First-principles data

Compound, System, Method, Remark, "O 1s core ionization energy (relative to the vacuum level of the surface with no adsorbate, calibrated using one experimental peak) [eV]", O 1s chemical shift referenced to the substrate's own O 1s line [eV]
surface-hydroxylated m-ZrO2(001) (7.5 OH_br/nm²), "surface O atom (bonded to H and 2 Zr, and to Al of the adsorbate; level with the adsorbate-free surface's top heavy atom) beside the adsorbed product of the step O-H* + AlMe2(OiPr) → O-AlMe(OiPr)* + CH4, surface coverage 0.93 nm⁻²", PBEsol ΔSCF on r2SCAN+rVV10 geometries, "its lab check passed, but had no case like this; the product may have lower forms", 536.90, 1.77
hydroxylated (-111) surface of monoclinic HfO2 with 2.3 terminal and 2.3 bridging OH groups per nm², "surface O atom (bonded to 3 Hf, and to Ta of the adsorbate; 1.2 Å below the adsorbate-free surface's top heavy atom) beside intact adsorbed TaF5, surface coverage 0.76 nm⁻²", PBEsol ΔSCF on r2SCAN+rVV10 geometries, "its lab check passed, but had no case like this; partly dissociated, with a bond stretched by over 18%; a bond of the surface opens", 535.99, 0.64
α-cristobalite SiO2(101) with 4.9 single silanols per nm², "O atom (in H5O3Si2; bonded to 2 O) of the adsorbed product of the step O-SiH2(SiH3)* + O3 → O-SiH(SiH3)(OOOH)* (earlier: Si3H8 binds at O-H and loses SiH3 as SiH4), coverage 0.61 per nm²", HSE06 ΔSCF on r2SCAN+rVV10 geometries, "its lab check passed, but had no case like this; the product may have lower forms; less sure, as electrons probably drifted into a level that the hole pulls down", 540.64, 2.69
amorphous Al2O3 bearing 7.2 OH groups per square nanometer, "surface O atom (bonded to H and Al, and to Hf of the adsorbate; donating an H bond to N; 0.5 Å below the adsorbate-free surface's top heavy atom) beside intact adsorbed Hf(NEt2)4, surface coverage 0.45 nm⁻²", HSE06 ΔSCF on r2SCAN+rVV10 geometries, "its lab check passed, but had no case like this; one small patch, and a learned potential made the glass; the surface is metastable, as it has a lower form; at best metastable, as a reacted form is lower", 535.86, -0.13